Computed values

r²SCAN run on Yb-Pd-Cu compound YbPdCu4 in F-43m, no. 216 finished: interband ε2 (0.5 eV) = 138, interband ε2 (0.75 eV) = 48, interband ε2 (1 eV) = 42, interband ε2 (1.25 eV) = 51, interband ε2 (1.5 eV) = 24, interband ε2 (2 eV) = 14